How well do first-principles methods describe RhBi3 (Pnma)?

Density. Calculations give 10.92 g/cm³ with DFT-r2SCAN, 11.19 g/cm³ with r2SCAN+D4, 11.43 g/cm³ with vdW-DF-cx, 10.78 g/cm³ with DFT-PBE, 11.24 g/cm³ with r2SCAN+rVV10 and 11.1 g/cm³ with rev-vdW-DF2. In the lab it is 11.34 g/cm³ (powder, 293 K, annealed at 250 C, immersion in CCl4).

Band gap. Calculations give 0.00 eV with DFT-r2SCAN, 0.00 eV with rev-vdW-DF2, 0.00 eV with r2SCAN+D4, 0.00 eV with r2SCAN+rVV10, 0.00 eV with DFT-PBE, 0.00 eV with vdW-DF-cx and 0.00 eV with DFT-HSE06. Measurements give 0 eV (NiB3 type, orthorhombic, a metal, no gap).

Superconducting temperature. Calculations give 2.4 K with Eliashberg theory (on r2SCAN's linear response, with PBEsol's spin-orbit correction), by isotropic Eliashberg theory. In the lab it is 3.2 K (NiB3 type, orthorhombic).